* Ca3WO6 [R-3]: r2SCAN+rVV10 density 4.84 g/cm^3, E_hull (compound itself excluded from the hull) -52 meV/atom, cohesive energy per atom 6.31 eV/atom
* rhombohedral TaGaF6 [R-3]: r2SCAN meta-GGA density 5.02 g/cm^3, E_hull (compound itself excluded from the hull) 36 meV/atom, cohesive energy per atom 5.06 eV/atom